Computed values

[PET-OMat-S (machine-learned potential)] tetragonal Ru8Ge (I4/mmm) (remark: without LO-TO splitting): highest Γ-point phonon frequency = 233 1/cm
[MACE-MPA-0 (machine-learned potential)] trigonal Pb7Sn2 (P-31m) (remark: without LO-TO splitting): highest Γ-point phonon frequency = 75 1/cm
[HSE06] hexagonal Ti4GaC2O (P-6m2) (remark: without LO-TO splitting): highest Γ-point phonon frequency = 698 1/cm
[rVV10] monoclinic C10H8I2N2Pt (C2/c), at a pressure of 2 GPa (remark: without LO-TO splitting): highest Γ-point phonon frequency = 3130 1/cm